RPBE//r2SCAN+rVV10 predicts that the etch step *NH + HCl(g) → Cl (on 1 Ga) + *NH-H (HCl splitting its H-Cl bond) on OH- and H-covered (10-10) face of GaN (one OH on each topmost gallium, one H on each topmost nitrogen) (0.99 nm² surface cell) (remark: not checked against measurements) has an energy of reaction (infinitely separated reactants to product) of 1.69 eV.

hybrid DFT (HSE06) gives substitutional As on the O site in monoclinic HfO2 [P2_1/c] (charge 0, spin 1/2, on the O site with 3 Hf at a mean 2.08 Å, about C1 symmetry, nucleus: As with 4 Hf at 2.46 to 2.79 Å and 3 O at 2.59 to 2.79 Å, part of the defect and with the most spin) (remark: this charge is never the stable one; the isotropic part lacks core polarization; in a test radical the isotropic part was over 25% off the all-electron value) an arsenic-75 hyperfine tensor eigenvalue with the smallest absolute value of -191 MHz, a ⁷⁵As hyperfine principal component A2 (ordered by magnitude) of -196 MHz and a principal HFCC A(⁷⁵As), greatest in magnitude of 491 MHz.